Simulation summary

According to optB88-vdW//r2SCAN+rVV10, the reaction O-H* + Ru(cymene)(chd) → O-Ru(cymene)(chd·H)* (Ru(cymene)(chd) = (1,3-cyclohexadiene)(p-cymene)ruthenium) on methylated amorphous SiO2 as a model for SiOCH, with 2.8 Si–CH3 nm⁻² and 1.4 OH nm⁻² (A = 1.45 nm² per cell) (remark: not checked against measurements; one patch of a glass that a learned potential made; the slab may have a lower form) has a reaction energy (from the separated reactants to the adsorbed products) of -0.96 eV.
According to transition-state theory on rev-vdW-DF2//r2SCAN+rVV10, the reaction HfCp(NMe2)3 → Hf(C5H5)(NMe2)2* + NMe2* (HfCp(NMe2)3 = (cyclopentadienyl)tris(dimethylamido)hafnium) at a full inhibitor layer of octylphosphonic acid (bound by OctPO3H2 → PC8H18O3* + ½ H2; 5.4 per nm²), less one molecule per cell, on clean (110) surface of tungsten (lateral cell area 1.48 nm², under 10 Pa of gas) (remark: not checked against measurements; a surface atom is drawn up, over an unknown barrier; from a constrained structure, not a true saddle; the final products' energy is unknown; the inhibitors move aside, over an unknown barrier; the reference layer relaxed to a lower form; with estimated vibrations) has a log10 of the net rate per site in s⁻¹, ignoring competing reactions (150 °C) of -113.2, a log10 of the net rate per site in s⁻¹, ignoring competing reactions (250 °C) of -93.0 and a log10 of the net rate per site in s⁻¹, ignoring competing reactions (350 °C) of -79.2.
According to HSE06 on r2SCAN geometries, an H on metal at an O vacancy holding two H (charge +2) in amorphous Ga2O3 (remark: such values missed their lab check, which had only other elements; a learned potential made the glass) has a size of the quadrupole coupling C_Q of ²H (mean over 4 sites) of 0.074 MHz, a size of the quadrupole coupling C_Q of ²H (lowest of 4 sites) of 0.059 MHz, a size of the quadrupole coupling C_Q of ²H (highest of 4 sites) of 0.089 MHz and a scatter (1σ) of the size of the quadrupole coupling C_Q of ²H (over 4 sites) of 0.015 MHz.
At the r2SCAN+rVV10 level, an uncharged 180° domain wall in an SnS-type monolayer of SnTe (at +4% strain along the armchair axis with the other axis held, started between two rows, two walls per 6 cells) (remark: not checked against measurements; the wall may be at a saddle, and functionals differ widely) shows a wall energy (negative if stripes are preferred) of 42.69 meV/Å and a peak polar displacement between the walls as a share of the uniform layer's of 0.72.
According to r2SCAN ΔSCF on r2SCAN+rVV10 geometries, a C atom (bonded to O and Co) of intact adsorbed CoCp(CO)2 on hydroxylated monoclinic HfO2(-111) surface (2.3 terminal OH/nm², 2.3 bridging OH/nm²) (coverage 0.76 × 10¹⁴ cm⁻²) (remark: not checked against measurements; a bond of the surface opens) has an initial-state part of the C 1s shift (relative to C bonded to O and Co in gaseous CoCp(CO)2) of 0.33 eV.
At the LAK on r2SCAN geometries level, an O atom (bonded to 2 Ga and 1 Zn; 3.11 Å from the defect) at an O vacancy (charge 0; the missing O was bonded to 1 In, 1 Ga and 1 Zn; nearest metals Zn at 1.7 Å, In at 1.8 Å, Ga at 2.4 Å, Zn at 2.9 Å and In at 3.2 Å) in amorphous mixed oxide of indium, gallium and zinc in the atomic proportions 2:1:2 (remark: such values missed their lab check; a learned potential made the glass) shows a quadrupole coupling C_Q of ¹⁷O of -4.69 MHz.
According to r2SCAN ΔSCF, an In atom (neighbours O at 2.13, 2.13, 2.13, 2.15 and 2.21 Å; nearest metal In at 3.16 Å; 2.47 Å from the defect) at an O vacancy (charge +2; the missing O was bonded to 3 In; nearest metals In at 2.5 Å, In at 2.9 Å, In at 3.2 Å, In at 3.6 Å and In at 3.8 Å) in In2O3 (amorphous) (remark: not checked against measurements; a learned potential made the glass; includes a lasting rearrangement of the glass; without the cell's charged background, about 0.2 eV higher per unit of positive charge) has a core-level In 3d binding-energy shift (relative to its element's mean in the defect-free film) of 0.42 eV.
At the PBE0-D3(BJ)//ωB97X-D3(BJ) level, the appearance of Cl⁺ from gaseous MoFCl3 under electron impact (co-products: MoFCl2 + 2 e⁻) (remark: not checked against measurements) shows a thermochemical threshold energy at 0 K of 16.37 eV.
At the r2SCAN+rVV10 level, acetylacetone (enol) adsorbed on bare α-Al2O3(0001) (molecularly adsorbed at 0.73 per nm²) (remark: at best metastable, as a reacted form is lower in r2SCAN+rVV10) shows an adsorption energy (negative if bound) of -2.11 eV.
According to HSE06-D3(BJ)//r2SCAN+rVV10, the ligand transfer F* + SiHCl(CH3)2 → Cl* + SiHF(CH3)2, which hands Cl to a top Zr atom (originally bonded to 6 F) on ZrF4 (β polymorph), (100) surface (surface area of 1.54 nm² per cell) (remark: r2SCAN+rVV10 missed its lab check on barriers) has an activation barrier (from the adsorbed state) of 0.88 eV, a transition-state energy (relative to the separated reactants) of -0.02 eV, a reverse barrier (from the adsorbed products) of 0.91 eV and an overall barrier (largest rise from any state to a later one, desorption included) of 0.88 eV.
At the ωB97M(2)//PBE0-D3(BJ) level, the gas-phase reaction Ga(NMe2)2 → Ga(NMe2) + NMe2 (remark: not checked against measurements) shows a bond dissociation enthalpy at 298 K of 107.0 kJ/mol.
According to DD-RSH-CAM, Mg(Ga) in zinc indium gallium oxide (ZnInGaO4) (R3m) (remark: a lower state may be missing; this method missed its lab check on levels) has a zero phonon line (electron capture at charge 0) of 2.54 eV, a relaxation energy (electron capture at charge 0) of 1.53 eV, a mean phonon energy (electron capture at charge 0) of 43 meV, a lower bound on the Huang Rhys factor (electron capture at charge 0) of 35.8, a classical barrier to nonradiative capture (electron capture at charge 0) of 0.17 eV and an emission peak if radiative (electron capture at charge 0) of 1.02 eV.